Computed values

## cubic Al$_3$Sc (#221), randomly placed Cu atoms on Al sites, defect-to-lattice-site ratio 2.9:100, corresponding to 4% of the aluminum positions
LDA on PBEsol geometries results
DOS at E$_F$: 0.32 states/(eV atom)

## Al (Fm-3m), randomly placed Br atoms on Al sites, 5.8 per 100 lattice sites
DFT-PBEsol results
remark: the lattice partly rebuilt itself on relaxing; a cell changed shape, which a film might not allow
DOS at E$_F$: 0.41 states/(eV atom)

## cubic Cu (#225), randomly placed Co atoms on Cu sites, defect-to-lattice-site ratio 12.0:100, initial spin moments aligned parallel
r²SCAN on PBEsol geometries results
remark: from only two cells; this functional tends to overestimate metals' moments
DOS at E$_F$: 0.37 states/(eV atom)

## tetragonal WSi$_2$ (#139), free-standing 1.14 nm thick (110) film, 5 atomic layers thick, top surface covered by an ordered oxygen overlayer at 5.6 atoms nm⁻²
DFT-r2SCAN results
density of states at the Fermi energy per conductor atom: 0.470 states/(eV atom)